compound; symmetry; system; theory; remark; result
2×1 reconstruction of the clean Si(001) surface; -; reaction BH3(g) → BH2* + H* (dissociative adsorption) at the two atoms of one dimer (bare Ge and bare Ge), lateral cell area of 2.36 nm²; r²SCAN+rVV10; -; "B-Ge distance at the transition state (a bond that the reaction forms) 2.02 Å; H-Ge distance at the transition state (a bond that the reaction forms) 1.58 Å; B-H distance at the transition state (a bond that the reaction breaks) 1.88 Å; lower bound on the transition state's imaginary frequency 377 cm-1"
low-density a-InGaZnO4 model with ρ = 4.75 g·cm⁻³; -; O atom (bonded to 1 In and 2 Zn at 1.85 to 2.08 Å), quenched structure 2, no defects; LAK on r²SCAN geometries; "such values missed their lab check; a learned potential made the glass"; quadrupole coupling C_Q of ¹⁷O 5.24 MHz
gaseous Al(N(CH3)2)2(MeCp); -; 10 Pa diluted in 100 Pa N2; unimolecular rate theory on CCSD(T)//PBE0-D3(BJ); the same calculation in ωB97M-V missed its lab check on main-group rates; "log10 of an upper bound on the total one-step unimolecular decomposition rate in s⁻¹ (100 °C) -12.0; log10 of an upper bound on the total one-step unimolecular decomposition rate in s⁻¹ (200 °C) -5.9; log10 of an upper bound on the total one-step unimolecular decomposition rate in s⁻¹ (300 °C) -1.6; log10 of an upper bound on the total one-step unimolecular decomposition rate in s⁻¹ (400 °C) 0.7; temperature at which an upper bound on the total one-step unimolecular decomposition rate reaches 0.01 s⁻¹ 290 °C"
Ba-doped SrTiO3 perovskite (2 Ba replacing Sr per 8 f.u.); -; one fully relaxed SQS supercell, Cm symmetry, a_pc ≤ b_pc ≤ c_pc; DFT-LDA; "the same calculation in PBEsol on the r2SCAN+rVV10 structure missed its lab check; its symmetry isn't settled"; "optical permittivity along a 6.35; optical permittivity along b 6.32; optical permittivity along c 6.32"
gas-phase dissociative ionization e⁻ + NHtBu → (CH3)2CNH + CH3⁺ + 2 e⁻; -; parent molecule: tert-butylaminyl radical; PBE0-D3(BJ)//ωB97X-D3(BJ); not checked against measurements; thermochemical threshold energy at 0 K 10.67 eV
ligand exchange between [Ge(OH)5]⁻ and C2H4O2 yielding [Ge(C2H3O2)(OH)4]⁻ and H2O in aqueous solution; -; ligand, in any protonation state: acetate; r²SCAN-D4/SMD//B3LYP-D4 with no outer waters; not checked against measurements, and ωB97M-V/SMD's mean absolute error on binding constants is 8.1 log units; log10 of the equilibrium constant at 25 °C 5.1
BiPd2O4; P-1; r2SCAN-relaxed structure, a < b < c; PBEsol + Boltzmann transport with a constant relaxation time; "the same calculation in r2SCAN missed its lab check on Hall coefficients for a constant mean free path; it has a gap, or nearly one, in some functional, so may be no metal; a component's sign depends on the scattering that is assumed; so anisotropic that a polycrystal's value can lie far from the mean"; ordinary weak-field Hall coefficient at 295 K (negative if electron-like) (averaged over directions) -17.3 ×10⁻¹⁰ m³/C
clean (110) facet of W; -; "reaction [C2H3O2]* + Mo(C6H6)2 → [C2H3O2]Mo(C6H6)* + C6H6 at a full inhibitor layer of acetic acid (bound by AcOH → C2H3O2* + ½ H2; 7.4 per nm²), less one molecule per cell,, 1.48 nm² surface unit cell, gas-phase pressure of 10 Pa"; transition-state theory on optB88-vdW//r²SCAN+rVV10; "not checked against measurements; a lower path may exist; from a constrained structure, not a true saddle; the top may be a constrained point on the way into the layer; the true top may be higher; with estimated vibrations"; "Arrhenius activation energy of the reaction from the adsorbed state (250 °C) 2.83 eV; log10 of the rate constant of the reaction from the adsorbed state in s⁻¹ (250 °C) -15.3"
amorphous WO3 with 4.1 OH per nm² (a model of tungsten's native oxide), carrying the product of O-H* + MoO2Cl2 → O-MoO2Cl* + HCl; -; reaction MoO2Cl* + H2 → MoHOCl(OH)*, 1.46 nm² cell; r²SCAN+rVV10; "one patch of a glass that a learned potential made; the precursor's own reaction is doubtful"; "Bader charge of the reacting Mo atom at the transition state 2.59 e; Bader charge of the reacting O atom at the transition state -0.87 e"
NiAl; Pm-3m; Mg on Al's site at the antiphase boundary on (110), 1/2[1-11] shift, after a sideways translation away from the ideal geometry; r2SCAN meta-GGA; not checked against measurements; "segregation energy (on the site nearest the fault plane, negative if bound) 0.011 eV; segregation energy (on the lowest site near the fault, negative if bound) 0.006 eV"
surface reaction SiF(ads) → F(ads) + Si(ads) on Mo(110); -; -; RPBE//rev-vdW-DF2; not checked against measurements; reaction energy (each species adsorbed separately) 0.44 eV
loss of Cl⁻ from WCl3(NH2) on gas-phase electron attachment to leave neutral WCl2(NH2); -; -; ωB97M-V//ωB97X-D3(BJ); not checked against measurements; thermochemical threshold energy at 0 K 0.18 eV
Si(100)-(2×1), with one H on each dimer atom; -; HfCl4 adsorbed, 1.18 nm² cell; rev-vdW-DF2//r²SCAN+rVV10; not checked against measurements; molecular adsorption energy (negative if bound) -0.42 eV
reaction in which Br2 in water oxidizes the indium–phosphorus bond of the InP model cluster In(OH)2(H2O)-PH2; -; 3 further explicit waters, etchant at 1 mol/L; LC-ωPBE-D3(BJ)/SMD//B3LYP-D4; "this method missed its lab check; includes the metal's uptake of water; the metal may hold too few waters"; "Gibbs energy of the reactant complex relative to the separated reactants (25 °C) 9.1 kJ/mol; Gibbs energy of the product complex relative to the separated reactants (25 °C) -313.9 kJ/mol"
InAs; -; P at the In position, defect charge +2, concentration 1e20 cm⁻³, carrier-phonon scattering not included; PBEsol (partly with r²SCAN force constants) + T-matrix and Boltzmann transport; "the same calculation in r2SCAN missed its lab check on dopants that give free carriers; the defect's scattering is probably a little low; the host's gap nearly or wholly closes in this functional"; "lattice thermal conductivity at 200 K 20.9 W/(m K); lattice thermal conductivity at 400 K 10.4 W/(m K); lattice thermal conductivity at 600 K 6.75 W/(m K)"
α-cristobalite SiO2(101) with 4.9 single silanols per nm²; -; "C atom (in C9H24N3Zr; bonded to 2 H, N and C; one of 3 alike) of the adsorbed product of the step O-H* + Zr(NEtMe)4 → O-Zr(NEtMe)3* + HNEtMe, coverage 0.61 per nm²"; r²SCAN ΔSCF on r²SCAN+rVV10 geometries; "its lab check passed, but had no case like this; the product may have lower forms"; core-level C 1s binding energy (from the vacuum level of the adsorbate-free surface, calibrated to one measured line) 290.85 eV
the gas-phase oxidative addition RhCl(CO) + SiH4 → RhH(SiH3)Cl(CO); -; -; PW6B95-D3(BJ)//ωB97X-D3(BJ); the same calculation in ωB97M-V missed its lab check on activation energies; activation enthalpy at 298 K (from separated reactants, triplet path) 58.3 kJ/mol
AlH(CH3)Cl adsorbed on Al/Sc-terminated Al3Sc(111); -; -; rev-vdW-DF2; "this method missed its lab check; some starts fell apart, so it may be short-lived"; "adsorption energy (negative if bound) -1.71 eV; formation energy (against Al(s), CH4(g), HCl(g) and H2(g)) -1.73 eV"
gas-phase dissociative electron attachment e⁻ + La(vinyl)Cl2 → LaCl2⁻ + C2H3; -; -; B2GP-PLYP-D3(BJ)//ωB97X-D3(BJ); not checked against measurements; thermochemical threshold energy at 0 K 2.14 eV
TaNI2* dissociation into TaI2* and N* on the N-terminated ε-TaN(10-11) surface; -; -; optB88-vdW//rev-vdW-DF2; the same calculation in rev-vdW-DF2 missed its lab check; activation barrier from the adsorbed reactant 1.50 eV
the gas-phase dissociative ionization e⁻ + RuO3F → RuO3⁺ + F + 2 e⁻; -; -; B2GP-PLYP-D3(BJ)//ωB97X-D3(BJ); "not checked against measurements; the double hybrid and the other functionals disagree; spin-contaminated"; thermochemical threshold energy at 0 K 15.32 eV
O-precovered Ru(0001) (0.25 ML, hcp sites, 2×2); -; "surface Ru atom (bonded to 9 Ru, and to N of the adsorbate; 1.2 Å below the adsorbate-free surface's top heavy atom) beside the adsorbed product of the step N2H4 → NHNH2* + H* (N2H4 dissociates at a bond to H), surface coverage 0.99 nm⁻²"; r²SCAN ΔSCF on r²SCAN+rVV10 geometries; the product may have lower forms; "core-level Ru 3d5/2 binding energy (from the Fermi level, calibrated to one measured line) 279.66 eV; core-level Ru 3d5/2 binding-energy shift (relative to the substrate's own line) -0.33 eV; initial-state part of the Ru 3d5/2 shift (relative to the substrate's own line) -0.32 eV; final-state (screening) part of the Ru 3d5/2 shift (relative to the substrate's own line) -0.01 eV"
β-Si3N4; P63/m; Tc on Si's site, in its lowest form at each charge; HSE06 hybrid DFT; not checked against measurements; "change in formation energy at a hydrostatic volume change of -1.5% (charge -1, Fermi level at the valence band top) 199 meV; change in formation energy at a hydrostatic volume change of +1.5% (charge -1, Fermi level at the valence band top) -201 meV; change in formation energy at -2% biaxial strain in the (001) plane (charge -1, Fermi level at the valence band top) 262 meV; change in formation energy at +2% biaxial strain in the (001) plane (charge -1, Fermi level at the valence band top) -331 meV; change in formation energy at -1% strain under uniaxial stress along [100] in the most favourable orientation (charge -1, Fermi level at the valence band top) -4 meV; change in formation energy at +1% strain under uniaxial stress along [100] in the most favourable orientation (charge -1, Fermi level at the valence band top) -122 meV"
reaction SiCl2OC(CH3)(CHC(CH3)(O))* → acac* + SiCl2* on Ni/Si-terminated NiSi(010) (axes b < a < c); -; acac: acetylacetonate; harmonic transition-state theory on RPBE//rev-vdW-DF2; the barrier may be too low, as DFT didn't follow the whole path; "log10 of the forward rate constant in s⁻¹ (200 °C) 7.1; log10 of the forward rate constant in s⁻¹ (300 °C) 8.1; log10 of the forward rate constant in s⁻¹ (400 °C) 8.8; log10 of the backward rate constant in s⁻¹ (300 °C, per site at unit coverages) 4.5"